First-principles data

GW (G0W0@PBEsol) predicts that V_Te^{×} (site 2 of 3) in Cd4SeTe3 (Pc) (supercell size: 32 atoms) (remark: doubtful: the step to a band edge, which was taken from another method's bands, may not hold here) has a theoretical largest energy gap near the Fermi level of 1.359 eV and a theoretical E_LUMO − E_HOMO of 1.359 eV.